[PET-OMat-S (machine-learned potential)] Sc5PdAl4 (P4/mmm): elastic tensor component C44 = 73.00 GPa, Hill-averaged Poisson ratio = 0.299
[SevenNet-0 (machine-learned potential)] Mg₂Sc₃GaO₈ (R3̄m): elastic tensor component C44 = 58.81 GPa, Hill-averaged Poisson ratio = 0.302, speed of sound (longitudinal, polycrystalline) = 7.781 km/s, transverse wave speed c_T in a polycrystalline solid = 4.140 km/s, Debye characteristic temperature from elastic data = 603.0 K
[MACE-MPA-0 (machine-learned potential)] FePt₃ (R3̄m), on the lattice of MoPt3: elastic tensor component C44 = 34.31 GPa, Hill-averaged Poisson ratio = 0.367, speed of sound (longitudinal, polycrystalline) = 3.999 km/s, transverse wave speed c_T in a polycrystalline solid = 1.833 km/s, Debye characteristic temperature from elastic data = 246.2 K
[MACE-MPA-0 (machine-learned potential)] InCo₂AsP (Fmm2) (remark: doubtful: it relaxed to a cell whose proportions differ from the given one's by over 8%): elastic tensor component C44 = 10.15 GPa, Hill-averaged Poisson ratio = 0.425, speed of sound (longitudinal, polycrystalline) = 3.717 km/s, transverse wave speed c_T in a polycrystalline solid = 1.343 km/s, Debye characteristic temperature from elastic data = 182.7 K